La6UO12 (R-3) was studied in r²SCAN, where its magnetization M equals 0.00 μB per atom.